Computed values

amorphous SiO2 with 4.1 OH groups/nm², surface O atom (bonded to Si, and to Ga of the adsorbate; 0.4 Å below the adsorbate-free surface's top heavy atom) beside the adsorbed product of the step O-H* + (O)2GaEt* → (O)3Ga* + C2H6 (earlier: GaEt3 binds at O-H and loses Et as C2H6, then the grafted group loses Et as C2H6 to another O-H), coverage 0.69 per nm² by PBEsol ΔSCF on r2SCAN+rVV10 geometries (remark: its lab check passed, but had no case like this; one small patch, and a learned potential made the glass; the surface is metastable, as it has a lower form; the product may have lower forms) → O 1s XPS binding energy referred to the vacuum level of the surface before adsorption and calibrated to a single measured peak 537.33 eV, O 1s CLS relative to the substrate component -0.84 eV
the reaction Ta((CH3)3CNH)(NH)* + H* → Ta(NH)* + (CH3)3CNH2* on N-terminated ε-TaN(10-11) by r2SCAN+rVV10//rev-vdW-DF2 (remark: the same calculation in rev-vdW-DF2 missed its lab check; the saddle is only one stage's, and another may be higher; DFT didn't follow the whole path) → activation energy relative to the separately adsorbed reactants 3.00 eV
the aqueous oxidation of the Si-H bond of Si(SiH3)(OH)2-H (a cluster model of silicon) by HO2⁻, 3 further explicit waters, etchant at 1 mol/L, multistep oxidation by DLPNO-CCSD(T)/CBS//B3LYP-D4 plus ωB97M-V/SMD solvation (remark: this method missed its lab check) → Gibbs energy of activation at 25 °C taken as the largest increase from the reactants or any preceding minimum 50.3 kJ mol⁻¹, log10(k_Eyring/s⁻¹) per bond at 25 °C with 1 mol/L etchant 4.0
zinc-blende GaAs, Zn_Ga by DFT-r2SCAN → Bader charge on Zn for defect charge state q = -1 0.57 e
BaTiO3 (perovskite), (001) film at +1% biaxial strain, space group Amm2, pseudocubic axes a ≤ b by DFT-PBEsol (remark: not checked against measurements) → mean Ti polar displacement ⟨ua⟩ 0.134 Å, average Ti polar off-centering along b 0.134 Å, average c-axis polar displacement of titanium atoms 0.000 Å
indium gallium oxide (amorphous, 1 In per 5 Ga), Ga atom (bonded to 4 O; 2.82 Å from the defect) at interstitial H (charge +1; as a hydroxyl; nearest metals Ga at 2.4 Å, Ga at 2.5 Å, In at 2.7 Å, Ga at 2.8 Å and Ga at 3.0 Å) by HSE06 on r2SCAN geometries (remark: such values missed their lab check; a learned potential made the glass) → nuclear quadrupole coupling constant C_Q of ⁷¹Ga 20.4 MHz
wurtzite Al0.83Sc0.17N doped with 16.7% In on the cation sites, stress-free, one quasi-random Al32Sc8In8N48 cell, single domain by r2SCAN+rVV10 (remark: this method missed its lab check) → piezo coefficient d33 9.4 pm/V, piezo coefficient d31 -3.9 pm/V, piezo coefficient d15 -3.7 pm/V, d33,f piezo coefficient of a clamped thin film (c-axis direction) 6.07 pm/V
pristine W(110), reaction [C2H5O]* + Mo(NtBu)2(NMe2)2 → NMe2* + [C2H5O]Mo(NtBu)2(NMe2) (Mo(NtBu)2(NMe2)2 = bis(tert-butylimido)bis(dimethylamido)molybdenum) at a full inhibitor layer of ethanol (bound by EtOH → C2H5O* + ½ H2; 6.7 per nm²), less one molecule per cell,, 1.48 nm² cell by rev-vdW-DF2//r2SCAN+rVV10 (remark: not checked against measurements; the reference layer relaxed to a lower form; the separated products may be too high) → reaction energy from the separated reactants to the separated products 0.88 eV